Calculated properties

Crystal; Space group; Case; Functional; Remark; Conduction-band effective mass [m₀]
K4Li2AlGaP4; I222; at 6 GPa; PBEsol; doubtful; 0.61
stannite-type CuMn2InSe4; I-42m; -; HSE06; -; 0.20
CsLuTe2; P63/mmc; -; PBEsol; -; 0.40
Be2Cd3Se3Te2; R3m; -; PBEsol; -; 0.09